Crystal; Functional; Remark; Shortest Mo-Mo bond length at the adsorbate/surface interface [angstrom]; d_min(Cl–Mo), adsorbate Cl to surface Mo [angstrom]; Longest molybdenum-chlorine bond length in the adsorbate [angstrom]; Mo–H bond distance in the adsorbate [angstrom]
MoHCl₄/Mo(110); rev-vdW-DF2; some starts fell apart, so it may be short-lived; 2.56; 2.53; 2.69; 1.75